DFT results

## Sr-Au-Pd-Ga compound Sr2AuPd3Ga4 (#115)
PET-OMat-S (machine-learned potential) results
energy of formation: -0.68 eV/atom

## Cu5CoAl4 (P4/mmm)
DFT-r2SCAN results
remark: doubtful: it relaxed to a cell whose proportions differ from the given one's by over 8%
volume: 12.6 Å³/atom

## Rb2SCl4Br2 (#139)
DFT-HSE06 results
elastic Debye temperature: 153.1 K

## ZnCdSb8 (P-1)
PET-MAD-S 1.6 (machine-learned potential) results
bulk modulus: 29 GPa

## Fe-Co-Pt-Ni compound Fe6CoPt2Ni (#99), pressurized to 7.5 GPa
DFT-PBEsol results
density of states within about 0.2 eV of the Fermi level: 0.890 states/eV per atom
spin polarisation near the Fermi level: -38.43 %
largest spin moment on one atom: 2.847 μB

## ordered AlAs0.8Sb0.2 (#82), uniaxially strained by +1.5% along [001]
DD-r²SCANH results
theoretical smallest direct gap: 2.453 eV

## zirconium boride Zr3B2 (#127)
DFT-HSE06 results
bulk modulus: 154 GPa

## W-Ni compound WNi2 (#63), (001)-plane biaxial strain: -2%
DFT-r2SCAN results
theoretical band gap: 0.00 eV